First-principles data

TlSbF6 (R-3m) by r²SCAN -> Sb 5p orbital occupancy per atom 0.8, Sb 5p-band center vs. VBM (occupied states) -4.79 eV, F 2p orbital occupancy per atom 5.6, F 2p-band center vs. VBM (occupied states) -2.72 eV
Rb2BaPa2O7 (I4/mmm) by r²SCAN -> magnitude of the Ba quadrupole coupling constant 5.43 MHz, highest ν_NQR(Ba) 2.72 MHz, Pa-site Vzz 1.43 ×10²¹ V/m², Pa quadrupolar asymmetry parameter ηQ 0.00
TlMnGaSe₃ (P2₁/m) by r2SCAN+rVV10 -> volume per atom 26 Å^3/atom
Li₃Zn₂PtO₆ (C2/m) by HSE06 -> maximum magnitude of the atomic-sphere moment μ(Pt) 0.34 μ_B, maximum magnitude of the atomic-sphere moment μ(O) 0.10 μ_B
CaTiPt (P4/nmm) by r²SCAN -> magnitude of the Ti quadrupole coupling constant 12.2 MHz, highest ν_NQR(Ti) 2.60 MHz
LaY(PO₄)₂ (P3̄m1) by r²SCAN -> conduction-band effective mass 5.90 m_0
C₈H₈CoN₄O₂S₂ (P2₁/c) by r2SCAN+rVV10 -> elastic constant C44 2.3 GPa, elastic constant C55 13.9 GPa, elastic constant C66 3.5 GPa, elastic constant C15 14.4 GPa, elastic constant C25 -0.3 GPa, elastic constant C35 9.7 GPa
Rb6AlSb3 (P21/m) by r2SCAN+rVV10 -> elastic constant C44 8.1 GPa, elastic constant C55 12.3 GPa, elastic constant C66 5.5 GPa, elastic constant C15 -1.7 GPa, elastic constant C25 1.1 GPa, elastic constant C35 0.3 GPa